DFT results

Within r²SCAN, Cr2CuPt9 (space group P4/mmm, no. 123) is found to have a net magnetic moment μ of 0.47 Bohr magnetons per atom.
Within EV93, Fe3MnNi8 (space group Fmmm, no. 69) (applied [001]–[010] shear of +3%) is found to have a net magnetic moment μ of 1.38 Bohr magnetons per atom.
Within r²SCAN, ClEu2H3 (space group P-3m1, no. 164) (+0.8% isotropic strain within the (0001) plane) is found to have a net magnetic moment μ of 2.33 Bohr magnetons per atom.
CoCrRhSe4 (space group Cm, no. 8) (magnetic ordering: UUD) was studied in LDA, where its net magnetic moment μ equals 0.11 Bohr magnetons per atom.
Within HISS, HoInSe2 (space group R-3m, no. 166) is found to have a net magnetic moment μ of 1.00 Bohr magnetons per atom.
Co2Fe4Pd (space group I4mm, no. 107) (-0.8% isotropic strain within the (110) plane) was studied in PBEsol, where its net magnetic moment μ equals 2.00 Bohr magnetons per atom.
Within SOGGA, Au5Mn (space group Amm2, no. 38) is found to have a net magnetic moment μ of 0.00 Bohr magnetons per atom.
Within vdW-DF, CoPd3Pt12 (space group P4/mmm, no. 123) is found to have a net magnetic moment μ of 0.25 Bohr magnetons per atom.